Computed values

Crystal & Symmetry & System & Functional & Remark & Result \\
\hline
interstitially incorporated Ag in amorphous SiO2 & - & charge state 0, ground-state site in each structural model, averaged over models & r²SCAN & this method missed its lab check; a learned potential made the glass & distance from Ag to its nearest neighbor 3.21 angstrom \\
interstitial Ag atom in hydrogenated amorphous silicon containing 10 at.% hydrogen & - & charge state +1, ground-state site in each structural model, averaged over models & r²SCAN & this method missed its lab check; a learned potential made the glass & distance from Ag to its nearest neighbor 2.26 angstrom \\
iridium (Ir) & Fm-3m & Ag solute substituting for Ir at the 60° dislocation with Burgers vector 1/2⟨110⟩, Burgers vector b = 1/2⟨110⟩, ξ = ⟨110⟩, glide on (111), linear defect density of 1 per 8.1 Å & PBEsol & - & dNN(Ag) at the dislocation core 2.67 angstrom; Löwdin atomic charge of Ag at the dislocation core 0.48 e; distance r from the core center, most stable site 4.2 angstrom; percentage excess in Voronoi volume at its preferred site in the pristine core 8.2 % \\
ruthenium (Ru) & P6_3/mmc & Ag_Ru at an edge ⟨a⟩ dislocation with a prismatic glide plane, 1/3⟨11-20⟩(1-100) slip system, line direction ξ = [0001], 1 defect per 8.5 Å of line length & PBEsol & - & dNN(Ag) at the dislocation core 2.67 angstrom; Löwdin atomic charge of Ag at the dislocation core 0.47 e; distance r from the core center, most stable site 1.6 angstrom; percentage excess in Voronoi volume at its preferred site in the pristine core 21.2 % \\
Nb & Im-3m & Ag on Nb's site at the 1/2⟨111⟩ screw dislocation, Burgers vector 1/2⟨111⟩, line along ⟨111⟩, one defect per 8.5 Å of line & PBEsol & - & dNN(Ag) at the dislocation core 2.81 angstrom; Löwdin atomic charge of Ag at the dislocation core 0.61 e; distance r from the core center, most stable site 8.9 angstrom; percentage excess in Voronoi volume at its preferred site in the pristine core -0.6 % \\